DFT results

PBEsol on HSE06 geometries run on monoclinic zirconium oxide, C_O–Hf_Zr pair, charge -1, spin 1/2, on the O site with 4 Zr at a mean 2.21 Å, about C1 symmetry, nucleus: Zr with 6 O at 2.05 to 2.31 Å and 1 C at 2.27 Å, 2.27 Å from the atom with the most spin (remark: this charge is never the stable one; the isotropic part lacks core polarization) finished: axial hyperfine parameter b of ⁹¹Zr (defined by A∥ = a + 2b) = -17.9 MHz
hybrid DFT (HSE06) run on hafnium zirconate [Pc], W_Hf–Y_Zr pair, polar orthorhombic phase, Hf and Zr in alternate (001) planes, charge -1, spin 1, about C1 symmetry, nucleus: Zr with 7 O at 2.04 to 2.25 Å, 3.44 Å from the atom with the most spin (remark: hardly checked against measurements for such a metal; the isotropic part lacks core polarization) finished: axial hyperfine parameter b of ⁹¹Zr (defined by A∥ = a + 2b) = -0.34 MHz
DD-PBE0 on HSE06 geometries run on ZrSiO4 [I41/amd], Al on Si's site next to P on Si's site, charge +1, spin 1/2, about Cs symmetry, nucleus: Zr with 8 O at 2.07 to 2.30 Å, 2.23 Å from the atom with the most spin (remark: the isotropic part lacks core polarization) finished: axial hyperfine parameter b of ⁹¹Zr (defined by A∥ = a + 2b) = 0.61 MHz